Within r²SCAN, a (130) slab of orthorhombic CoTi5 in Cmcm, No. 63 (no spin) is found to have an electron work function of 3.86 eV.
Within r²SCAN, a (101) slab of monoclinic IrScO4 in P2/c, No. 13 is found to have an electron work function of 6.35 eV.